Calculated properties

compound; symmetry; system; functional; mean C–C distance (defect C to 3 neighbours) [angstrom]; length of the defect's F-Si bond [angstrom]
4H-silicon carbide; P63mc; C–F defect pair (CSi–FC), 4H polytype, charge 0, Cs symmetry; PBEsol at r2SCAN's lattice; 1.556; 1.644